Au2Ag8Zn, slab model of the (001) surface, thickness t ≈ 12 Å (ordered-cell indices); HSEsol; work function 4.31 eV
YbZnSn (P63mc, #186), (10-10) facet, 15.9 Å thick film; hybrid DFT (HSE06); work function 4.38 eV
Zr3Nb2N5 (C2/m), (100) surface, 13.8 Å film; DFT (r2SCAN); work function 4.55 eV
Au3CuIn (P21/c, #14), (001) facet, 12.5 Å thick film; hybrid DFT (HSE06); work function 4.48 eV
ZrTi4Ir (C2/m, #12), (010) facet, 4.5 Å thick film; r2SCAN+SOC; work function 4.11 eV
MgLaNiAl (Cmc21, #36), (110) facet, 11.9 Å thick film; DFT-PBEsol; work function 4.03 eV
PtAu3 (R-3m, #166), (11-20) facet, 8.5 Å thick film; DFT (r2SCAN); work function 4.97 eV
trinickel phosphide (Cmcm, #63), (001) facet, 6.6 Å thick film; DFT (r2SCAN); work function 3.93 eV